[BEEF-vdW on rev-vdW-DF2 geometries] HfO2(001) (monoclinic, clean surface), ordered monolayer of the thiol C12H23F3S (R-SH → RS* + H*, R = 12,12,12-trifluorododecyl, H* on a surface anion) (remark: not checked against measurements; a small difference, which magnifies errors; at one density or more, includes a rearrangement of the surface): reaction energy per additional molecule as coverage goes from 2.53 to 3.79 nm⁻² (negative if favourable) = -0.8 eV